Calculated properties

| Crystal | Space group | Functional | Minimum vertical QP gap in eigenvalue-only self-consistent GW with fixed W (evGW0) [eV] |
|---|---|---|---|
| MgC$_2$ (magnesium acetylide) | P4$_2$/mnm | evGW0 from PBE | 5.15 |